Computed values

When V(O)-Sn(Hf) in m-HfO2 (charge +1, spin 1/2, on the O site with 3 Hf at a mean 2.08 Å, about C1 symmetry, nucleus: O with 2 Hf at 2.01 to 2.07 Å and 1 Sn at 2.17 Å, 2.17 Å from the atom with the most spin) is calculated with PBEsol on HSE06 geometries (remark: this charge is never the stable one), the isotropic ¹⁷O hyperfine coupling a is -47.8 MHz, the axial ¹⁷O hyperfine coupling b (A∥ = a + 2b) is -17.2 MHz, the quadrupole coupling eQVzz/h of ¹⁷O is -2.56 MHz and the net spin on the atom (in its Voronoi cell) is 0.117 electrons.